Simulation summary

formula & space group & case & theory & remark & result \\
\hline
orthorhombic Ge$_{2}$SeTe & Pmc2$_{1}$ & - & rev-vdW-DF2 & - & average electron effective mass 0.23 m_0 \\
tetragonal MgMnAu$_{14}$ & P4/mmm & - & r2SCAN+rVV10 & - & density of states within about 0.4 eV of the Fermi energy 0.302 states/eV per atom; near-E$_{F}$ spin polarization -8.03 %; largest single-site spin moment (m$_{max}$) 4.480 μB \\
AlCdCuHgS4 & No. 82 & - & DFT (PBEsol) & - & average electron effective mass 0.10 m_0 \\
monoclinic TiGe$_{3}$O$_{8}$ & P2/m & neutral Ge vacancy (site 2 of 2), 48-atom supercell & DFT (r2SCAN) & - & net magnetic moment of the simulation cell (spin only) 4 μB; largest single-site spin moment (m$_{max}$) 0.684 μB \\
orthorhombic SnGe$_{15}$ & Amm2 & neutral Ge vacancy (site 4 of 11), 32-atom supercell, Sn-rich conditions & DFT-LDA & doubtful & E$_{form}$ 2.39 eV \\
Sr3Al2Ge2 & Immm & - & optB88-vdW & - & density of states within about 0.2 eV of the Fermi energy 0.275 states/eV per atom \\
cubic MnAl$_{12}$ & Im-3 & Fe dopant on a Mn site, 1 out of 4 & r2SCAN+rVV10 & - & density of states within about 0.4 eV of the Fermi energy 0.273 states/eV per atom \\
KCeSiS4 & P21 & - & HSE03 & - & calculated occupied-unoccupied gap 2.898 eV; largest single-site spin moment (m$_{max}$) 0.982 μB \\
trigonal SrAg$_{2}$S$_{2}$ & P-3m1 & Na dopant on a Sr site, 1 out of 9 & r2SCAN+SOC & - & substitutional energy 3.19 eV \\
monoclinic Cd$_{5}$Zn$_{5}$S$_{8}$Se$_{2}$ & Cm & neutral Zn vacancy (site 2 of 5), 40-atom supercell & DFT (r2SCAN) & doubtful: the moment doesn't fit the electron count, so bands are partly filled on this k-mesh & net magnetic moment of the simulation cell (spin only) 0.988 μB; largest single-site spin moment (m$_{max}$) 0.269 μB \\
defect wurtzite HC$_{2}$N$_{3}$(1 1 0) surface & - & 7.7 Å slab & DFT (PBEsol) & - & E$_{vac}$ − E$_{VBM}$ 6.60 eV \\
monoclinic Sn$_{2}$PtS$_{4}$Se$_{2}$ & Cm & 2D slab, thickness of 2 layers & r2SCAN+D3(BJ) & doubtful & E$_{vac}$ − E$_{VBM}$ 6.30 eV \\